DFT results

Within PBEsol, MnV5Co8Ga2 [#38] (remark: doubtful: it relaxed to a cell whose proportions differ from the given one's by over 8%) is found to have a N(E) within ~0.4 eV of E_F of 0.948 states/eV per atom, a spin polarization around the Fermi energy of 35.03 %, a largest local spin magnetic moment μ_spin of 2.871 μB and an energy relative to the composition-weighted average of Mn3Co4Ga and V3Co4Ga in their I4/mmm forms of -7.065 meV/atom.
YbCu4Cd [F-43m] was studied in r2SCAN (remark: doubtful), where its N(E) within ~0.4 eV of E_F equals 1.889 states/eV per atom.
Within OFR2, La2Pd4InGe3 [#115] is found to have a N(E) within ~0.4 eV of E_F of 0.583 states/eV per atom.
Sc4P3S [Cmmm] was studied in PBEsol, where its N(E) within ~0.4 eV of E_F equals 0.240 states/eV per atom.
Within N12, neutral interstitial Sn in InSnSe3 [#2] (30-atom simulation cell) (remark: doubtful: the average over energy may be far from the value at the Fermi level itself, and can even change the other way) is found to have a N(E) within ~0.4 eV of E_F of 0.204 states/eV per atom.
Within PBEsol, a neutral Al antisite on the Sc site in Sc2Ga2Al [#127] (30-atom simulation cell) is found to have a N(E) within ~0.4 eV of E_F of 0.486 states/eV per atom.
La replacing Hf (site 1 of 2) in Hf4TaSe10 [#2] (1 in every 8 substituted) was studied in r2SCAN+SOC, where its N(E) within ~0.4 eV of E_F equals 0.220 states/eV per atom.
Within r2SCAN+SOC, Ga replacing In in Nb3In [#123] (1 in every 8 substituted) is found to have a N(E) within ~0.4 eV of E_F of 0.619 states/eV per atom.
Au substituting for Ag in La2AgCu3Al4 [P-4m2] (1 in 4) was studied in HSE06, where its N(E) within ~0.4 eV of E_F equals 0.523 states/eV per atom.
Within r2SCAN+rVV10, TaW4Mo3 [Pmmm] is found to have a N(E) within ~0.4 eV of E_F of 0.416 states/eV per atom.
Zr replacing Mo in AlB2-type molybdenum diboride (1 in every 18 substituted) was studied in mTASK, where its N(E) within ~0.4 eV of E_F equals 0.427 states/eV per atom.
Ni replacing Cu in LaYCu2 [#225] (1 in every 16 substituted) was studied in r2SCAN+rVV10+SOC, where its N(E) within ~0.4 eV of E_F equals 0.744 states/eV per atom.
V2Mo7 [#164] was studied in r2SCAN, where its N(E) within ~0.4 eV of E_F equals 0.537 states/eV per atom.
Within MS-PBEl, vanadium replacing Ti (3-fold site) in Ti2CoAl [#8] (1 in every 18 substituted) is found to have a N(E) within ~0.4 eV of E_F of 0.841 states/eV per atom and a spin polarization around the Fermi energy of -5.94 %.
Br substituting for Te (next to 3 Ca, 1 La and 2 Y) in Ca4LaY3Te8 [R-3m] (1 in 16) was studied in PBEsol, where its N(E) within ~0.4 eV of E_F equals 0.454 states/eV per atom.
Within HSE06, Ge replacing Ga (9-fold site) in CaCo2Ga3 [#63] (1 in every 12 substituted) is found to have a N(E) within ~0.4 eV of E_F of 0.377 states/eV per atom.
Within PBEsol, MoPd12 [#204] is found to have a N(E) within ~0.4 eV of E_F of 1.170 states/eV per atom, a G_Hill of 56.98 GPa, a VRH Young's modulus of 155.5 GPa, an elastic stiffness constant C11 of 284.3 GPa, an elastic stiffness constant C12 of 144.5 GPa and an elastic stiffness constant C44 of 49.68 GPa.
The neutral Sc vacancy in Sc3Ru2IrAl3 [#189] (27-atom simulation cell) was studied in PBEsol, where its N(E) within ~0.4 eV of E_F equals 0.599 states/eV per atom.
Co4Pt5Zn [#123] was studied in LDA (VWN), where its N(E) within ~0.4 eV of E_F equals 1.095 states/eV per atom, its spin polarization around the Fermi energy equals -51.16 % and its largest local spin magnetic moment μ_spin equals 1.845 μB.
Within PBEsol, a neutral As vacancy in Rb2KAs [P63/mmc] (32-atom cell) is found to have a N(E) within ~0.4 eV of E_F of 0.305 states/eV per atom.
A neutral vanadium antisite on the W site in V3W [#225] (32-atom simulation cell) was studied in WC (remark: doubtful: the average over energy may be far from the value at the Fermi level itself, and can even change the other way), where its N(E) within ~0.4 eV of E_F equals 1.402 states/eV per atom.
Within rVV10, a neutral Se vacancy (site 7 of 7) in Hf3Ta2S3Se7 [P3m1] (45-atom cell) is found to have a N(E) within ~0.4 eV of E_F of 0.460 states/eV per atom.
Within PBEsol, Ti2Ta2Co [#139] is found to have a N(E) within ~0.4 eV of E_F of 1.144 states/eV per atom, a spin polarization around the Fermi energy of -1.37 % and a largest local spin magnetic moment μ_spin of 0.404 μB.
Sn replacing In in B2 RhIn (1 in every 16 substituted) was studied in MS-PBEl, where its N(E) within ~0.4 eV of E_F equals 0.537 states/eV per atom.
Within r2SCAN, a neutral Ga vacancy (site 1 of 3) in GaAlAsSb [Pmm2] (24-atom cell) is found to have a N(E) within ~0.4 eV of E_F of 0.359 states/eV per atom.
LaCu2Sb2S2O4 [#139] was studied in HSEsol, where its N(E) within ~0.4 eV of E_F equals 0.223 states/eV per atom.
Within HISS, Sr replacing Mg in MgW2O6 [#31] (1 in every 4 substituted) (remark: doubtful: the cell isn't fully relaxed) is found to have a N(E) within ~0.4 eV of E_F of 0.217 states/eV per atom.
Within HSE06, BaLa5S8 [#82] is found to have a N(E) within ~0.4 eV of E_F of 0.497 states/eV per atom.
A neutral Pt vacancy (site 1 of 4) in YPt9Ga2 [P4/mmm] (24-atom cell) was studied in HSE06, where its N(E) within ~0.4 eV of E_F equals 0.443 states/eV per atom.
The neutral Pt vacancy (10-fold site) in Pt5InBi [#123] (28-atom simulation cell) was studied in WC, where its N(E) within ~0.4 eV of E_F equals 0.419 states/eV per atom.
Au2Sb [#194] was studied in rMS-RPBEl, where its N(E) within ~0.4 eV of E_F equals 0.374 states/eV per atom.
Within HSE06, Hg replacing Al (site 8 of 15) in Co4Al13 [#58] (1 in every 78 substituted) is found to have a N(E) within ~0.4 eV of E_F of 0.228 states/eV per atom.